DFT results

Formula & Symmetry & Case & Theory & Computed band gap Eg [eV] \\
\hline
Ba2TiSnO6 & P4/mmm & uniaxial [110] strain of +1.5% & DFT (PBEsol) & 1.8 \\
CeAsS & P4/nmm & - & DFT (PBE) & 0.0 \\